Formula  Symmetry  Functional  States at the Fermi level [per eV per atom]
Ti2ZnSn  I4/mmm  DFT (r2SCAN)  0.69
La8As3P3N  R-3m  r2SCAN+rVV10  0.40
Mg2Al3Ge  R-3m  DFT (r2SCAN)  0.41
La3SnSb  Cmmm  r2SCAN+rVV10  0.35
Pd12Cu6Te  R-3  DFT (r2SCAN)  0.68
Ti6Nb2Al  C2/m  DFT (r2SCAN)  0.99
NdPdSb2  P4/nmm  DFT (r2SCAN)  0.61
Sr3Au2Ge4  C2/m  DFT (r2SCAN)  0.37
SrAgZn2Al  Imm2  DFT (r2SCAN)  0.49
Hf4CoRu3  Pmmm  DFT (r2SCAN)  0.36
Sc3MgN  Pm  DFT (r2SCAN)  0.59
Ag3CrS4  Pmn21  DFT (r2SCAN)  0.45